Within PBEsol ΔSCF on r2SCAN+rVV10 geometries, a surface Hf atom (bonded to 6 O, and to Si of the adsorbate; 1.5 Å below the adsorbate-free surface's top heavy atom) beside intact adsorbed SiH2 on hydroxylated ($\bar{1}$11) surface of monoclinic HfO$_2$ with 2.3 terminal and 2.3 bridging OH groups per nm² (adsorbate coverage of 0.76 per nm²) (remark: its lab check passed, but had no case like this; its calibration, in a metal, may not carry over; less sure for a transition metal in a compound) is found to have a core-level Hf 4f7/2 binding energy (from the vacuum level of the adsorbate-free surface, calibrated to one measured line) of 20.64 eV.